Simulation summary

Sr₂PdGe₂ (C2/m, No. 12) by r²SCAN (remark: metallic, and in good metals electrons carry most of the heat) -> Pugh ratio (K/G) 1.96, longitudinal wave speed cL 3.93 km s⁻¹, S-wave velocity VS 2.16 km s⁻¹, average sound speed v_avg 2.41 km s⁻¹, Debye temperature 243 K, lower limit of lattice thermal conductivity 0.52 W/m-K
Cu₁₅Ta₃Nb₂S₂₀ (P4̄2m, No. 111) by r²SCAN -> Pugh ratio (K/G) 1.57, longitudinal wave speed cL 4.11 km s⁻¹, S-wave velocity VS 2.41 km s⁻¹, average sound speed v_avg 2.68 km s⁻¹, Debye temperature 290 K, lower limit of lattice thermal conductivity 0.66 W/m-K
Ga7Te10 (R32) by r2SCAN+rVV10 -> Pugh ratio (K/G) 1.44, longitudinal wave speed cL 2.98 km s⁻¹, S-wave velocity VS 1.79 km s⁻¹, average sound speed v_avg 1.98 km s⁻¹, Debye temperature 187 K, lower limit of lattice thermal conductivity 0.37 W/m-K
Sc6PdSb2 (P-62m) by r²SCAN (remark: metallic, and in good metals electrons carry most of the heat) -> Pugh ratio (K/G) 1.81, longitudinal wave speed cL 5.20 km s⁻¹, S-wave velocity VS 2.93 km s⁻¹, average sound speed v_avg 3.26 km s⁻¹, Debye temperature 343 K, lower limit of lattice thermal conductivity 0.77 W/m-K
C₉H₁₂O₈Zn (P1̄, No. 2) by r2SCAN+rVV10 -> Pugh ratio (K/G) 2.72, longitudinal wave speed cL 4.21 km s⁻¹, S-wave velocity VS 2.09 km s⁻¹, average sound speed v_avg 2.35 km s⁻¹, Debye temperature 336 K, lower limit of lattice thermal conductivity 1.1 W/m-K
EuMgGe (Pnma, No. 62) by r²SCAN (remark: metallic, and in good metals electrons carry most of the heat) -> Pugh ratio (K/G) 1.37, longitudinal wave speed cL 4.09 km s⁻¹, S-wave velocity VS 2.48 km s⁻¹, average sound speed v_avg 2.75 km s⁻¹, Debye temperature 282 K, lower limit of lattice thermal conductivity 0.60 W/m-K
Bi5Al3Br12 (R-3c) by r2SCAN+rVV10 -> Pugh ratio (K/G) 3.56, longitudinal wave speed cL 2.25 km s⁻¹, S-wave velocity VS 1.02 km s⁻¹, average sound speed v_avg 1.15 km s⁻¹, Debye temperature 106 K, lower limit of lattice thermal conductivity 0.23 W/m-K
Ta₃V₈W (P3m1, No. 156) by r²SCAN (remark: metallic, and in good metals electrons carry most of the heat) -> Pugh ratio (K/G) 2.79, longitudinal wave speed cL 5.52 km s⁻¹, S-wave velocity VS 2.72 km s⁻¹, average sound speed v_avg 3.06 km s⁻¹, Debye temperature 371 K, lower limit of lattice thermal conductivity 1.0 W/m-K
Ca2AgGeSi2 (Fmmm) by r²SCAN (remark: metallic, and in good metals electrons carry most of the heat) -> Pugh ratio (K/G) 1.43, longitudinal wave speed cL 5.60 km s⁻¹, S-wave velocity VS 3.37 km s⁻¹, average sound speed v_avg 3.72 km s⁻¹, Debye temperature 396 K, lower limit of lattice thermal conductivity 0.88 W/m-K
CoRuSi (P4/nmm) by r²SCAN (remark: metallic, and in good metals electrons carry most of the heat) -> Pugh ratio (K/G) 2.69, longitudinal wave speed cL 6.30 km s⁻¹, S-wave velocity VS 3.14 km s⁻¹, average sound speed v_avg 3.53 km s⁻¹, Debye temperature 456 K, lower limit of lattice thermal conductivity 1.3 W/m-K
Ti₄NiSb₂ (I4/mcm, No. 140) by r²SCAN (remark: metallic, and in good metals electrons carry most of the heat) -> Pugh ratio (K/G) 1.62, longitudinal wave speed cL 5.28 km s⁻¹, S-wave velocity VS 3.07 km s⁻¹, average sound speed v_avg 3.41 km s⁻¹, Debye temperature 384 K, lower limit of lattice thermal conductivity 0.91 W/m-K
V₆PdSb (Pm3̄, No. 200) by r²SCAN (remark: metallic, and in good metals electrons carry most of the heat) -> Pugh ratio (K/G) 1.82, longitudinal wave speed cL 5.56 km s⁻¹, S-wave velocity VS 3.13 km s⁻¹, average sound speed v_avg 3.48 km s⁻¹, Debye temperature 423 K, lower limit of lattice thermal conductivity 1.1 W/m-K